Crystal & Symmetry & Case & Functional & Remark & Result \\
\hline
CsPH & P1 & - & SevenNet-0 (machine-learned potential) & doubtful: it relaxed to a cell whose proportions differ from the given one's by over 8%; without LO-TO splitting & highest zone-center phonon 2357 cm⁻¹ \\
RbAgF6 & R-3 & - & r²SCAN & doubtful: two programs disagree under PBEsol & theoretical band gap 1.9 eV \\
Ba₂Ag₄Sn₃P & P4̄m2 & shear strain of +4.5% between the [110] and [001] directions & r²SCAN & - & mean distance to the nearest neighbour 2.912 Å; shortest distance from Ag to its first shell of neighbours 2.724 Å; longest distance from Ag to its first shell of neighbours 2.807 Å \\
C₁₆H₁₆N₂S₄ & P1̄ & - & r²SCAN+D3(BJ) & - & theoretical band gap 2.1 eV \\
Zr₆CuP₂ & P6̄2m & - & HSE & - & elastic constant C33 203.7 GPa; elastic constant C44 91.31 GPa; Poisson's ratio (Hill average) 0.258; longitudinal speed of sound in a polycrystal 6.032 km/s; transverse speed of sound in a polycrystal 3.445 km/s; elastic Debye temperature 428.6 K \\
Ti₂Te & C2/m & - & SCAN+rVV10 & - & density of states within about 0.4 eV of the Fermi level 0.888 states/eV per atom \\
LaAuSe₂ & Pc & - & MACE-MPA-0+D3(BJ) (machine-learned potential) & - & formation energy -1.2 eV per atom \\
Hg₃Zn₅S₆Te₂ & P3m1 & uniaxially strained by +0.5% along [0001] & revPBE0 & - & theoretical band gap 1.3 eV \\
Sc3AlSe3S3 & R3 & - & MACE-MPA-0 (machine-learned potential) & - & formation energy -1.5 eV per atom \\
RbCN & Pmmn & - & DD-r²SCANH & - & theoretical smallest direct gap 10.21 eV \\
Rb₄WO₅ & I4 & in the Cs₄WO₅ lattice & HSE & - & theoretical band gap 3.4 eV \\
ordered CaAl₁.₅Ga₂.₅ & Pm & - & r²SCAN+SOC & - & volume 20 Å³ per atom \\